1. ZnHgSe2 [Cm]: HSE06 hole effective mass mh* harmonically averaged over directions 0.215 m_e, energy of mixing ΔE_mix (reference states: ZnSe and HgSe, both in space group P63mc) 18.35 meV/atom
2. Cs2ThBr6 [Fm-3m]: r²SCAN (remark: doubtful) hole effective mass mh* harmonically averaged over directions 1.626 m_e
3. ZnHgSSe [Cc]: r²SCAN hole effective mass mh* harmonically averaged over directions 0.193 m_e
4. AuGaBrI3 [P1]: rev-vdW-DF2 (remark: doubtful) hole effective mass mh* harmonically averaged over directions 0.714 m_e
5. Cs2KRbTeSe5 [Cm]: LDA hole effective mass mh* harmonically averaged over directions 1.818 m_e
6. CrSeI [P21/m]: rVV10 (remark: doubtful) hole effective mass mh* harmonically averaged over directions 1.425 m_e
7. ZnGa2S2TeSe [P1]: TASK hole effective mass mh* harmonically averaged over directions 0.421 m_e
8. BSe [P-3m1], sheet, 3 layers: LDA hole effective mass mh* harmonically averaged over directions 2.680 m_e